Q: What does r2SCAN+rVV10 give for monoclinic TlAuI4 (space group #15)?
A: The ΔEf is -0.28 eV atom⁻¹.

Q: What does r2SCAN+rVV10 give for rhombohedral K2LiDyBr6 (space group #146)?
A: The ΔEf is -1.97 eV atom⁻¹.

Q: What does r²SCAN give for hexagonal YNi2Al3 (space group #191)?
A: The ΔEf is -0.69 eV atom⁻¹.

Q: What does r²SCAN give for CsClF2 (space group Ibam)?
A: The ΔEf is -1.82 eV atom⁻¹.